Simulation summary

SrMg9Ag3 [C2/m, no. 12]
functional: r2SCAN
interband ε2 (0.5 eV): 131
interband ε2 (0.75 eV): 65
interband ε2 (1 eV): 36
interband ε2 (1.25 eV): 23
interband ε2 (1.5 eV): 16
interband ε2 (2 eV): 12